DFT results

Task: estimate the scalar-relativistic CCSD(T) result for an isolated pair of neutral P and Sc atoms (lowest electronic state found, relative to the separate atoms) (remark: not checked against measurements).
Answer: E_int at R = 2 Å -1.927 eV

Task: estimate the scalar-relativistic CCSD(T) result for an isolated Y⁰–Te⁰ atom pair (lowest electronic state found, relative to the separate atoms) (remark: not checked against measurements).
Answer: E_int at R = 0.4 Å 5550.8 eV, E_int at R = 0.45 Å 3959.3 eV, E_int at R = 0.5 Å 2931.8 eV, E_int at R = 0.6 Å 1704.8 eV, E_int at R = 0.7 Å 1014.6 eV and E_int at R = 0.8 Å 610.8 eV

Task: estimate the scalar-relativistic CCSD(T) result for an isolated B⁰–Rb⁰ atom pair (lowest electronic state found, relative to the separate atoms) (remark: not checked against measurements).
Answer: E_int at R = 0.4 Å 811.6 eV, E_int at R = 0.45 Å 590.5 eV, E_int at R = 0.5 Å 440.1 eV, E_int at R = 0.6 Å 261.8 eV, E_int at R = 0.7 Å 166.2 eV and E_int at R = 0.8 Å 108.3 eV

Task: estimate the scalar-relativistic PBE0 result for an isolated Zn⁰–Xe⁰ atom pair (lowest electronic state found, relative to the separate atoms) (remark: not checked against measurements).
Answer: E_int at R = 0.7 Å 767.7 eV, E_int at R = 0.8 Å 466.2 eV, E_int at R = 0.9 Å 284.8 eV, E_int at R = 1 Å 177.6 eV, E_int at R = 1.1 Å 114.1 eV and E_int at R = 1.2 Å 75.59 eV

Task: estimate the scalar-relativistic PBE0 result for an isolated Li⁰–Ne⁰ atom pair (lowest electronic state found, relative to the separate atoms) (remark: not checked against measurements).
Answer: E_int at R = 0.25 Å 483.3 eV, E_int at R = 0.3 Å 326.1 eV, E_int at R = 0.35 Å 232.6 eV, E_int at R = 0.4 Å 174.7 eV, E_int at R = 0.45 Å 137.3 eV and E_int at R = 0.5 Å 111.0 eV

Task: estimate the scalar-relativistic ωB97M-V result for an isolated Y⁰–Lu⁰ atom pair (lowest electronic state found, relative to the separate atoms) (remark: not checked against measurements).
Answer: E_int at R = 1.4 Å 39.93 eV, E_int at R = 1.5 Å 26.73 eV, E_int at R = 1.6 Å 17.99 eV, E_int at R = 1.8 Å 7.848 eV, E_int at R = 2 Å 3.158 eV and E_int at R = 2.2 Å 1.236 eV

Q: What does scalar-relativistic LDA give for an isolated He⁰–Sc⁰ atom pair (lowest electronic state found, relative to the separate atoms) (remark: not checked against measurements)?
A: The E_int at R = 2 Å is 0.297 eV, the E_int at R = 2.2 Å is 0.224 eV, the E_int at R = 2.4 Å is 0.170 eV, the E_int at R = 2.6 Å is 0.119 eV, the E_int at R = 2.8 Å is 0.076 eV and the E_int at R = 3 Å is 0.044 eV.

Task: estimate the scalar-relativistic Hartree-Fock result for an isolated Nb⁰–La⁰ atom pair (lowest electronic state found, relative to the separate atoms) (remark: not checked against measurements).
Answer: E_int at R = 1.4 Å 52.71 eV, E_int at R = 1.5 Å 34.39 eV, E_int at R = 1.6 Å 22.30 eV, E_int at R = 1.8 Å 9.185 eV, E_int at R = 2 Å 3.744 eV and E_int at R = 2.2 Å 1.581 eV